Calculated properties

L11 PtPd(11$\bar{2}$0) surface in R$\bar{3}$m (6.9 Å thick film) was studied in PBE, where its computed band gap equals 0.00 eV.